TiSnO<sub>3</sub> (#14) by HSE06 => formation energy -2.38 eV/atom
Zr4W3Mo3Re2 (R-3m), (10-17) surface by r2SCAN => surface energy 3.06 J/m2
(110) CoMn<sub>7</sub>O<sub>8</sub> surface (#216) by RPBE (remark: on the CoMn3O4 side of (110), next to Mn) => barrier to splitting gaseous CO2 in RPBE 1.18 eV, transition-state energy for splitting CO2 in RPBE 1.18 eV, energy of CO2's fragments side by side in RPBE 0.64 eV
Li2SrGeTe4 (I-42m) by r²SCAN+rVV10 => volume 30.1 Å³/atom
Cu<sub>2</sub>Ga<sub>2</sub>Te<sub>3</sub>S (#5) by HSE06 => calculated band gap 1.48 eV
monoclinic NaP2S6Y (No. 4), spin-unpolarized by r²SCAN+rVV10 => calculated band gap 2.75 eV
KBaBiWO<sub>6</sub> (#11) by r2SCAN => density 6.99 g/cm³, energy above competing phases 17 meV/atom, cohesive energy 5.34 eV/atom
Ni<sub>3</sub>Ta<sub>7</sub>O<sub>20</sub> (#65) by r2SCAN => formation energy -2.68 eV/atom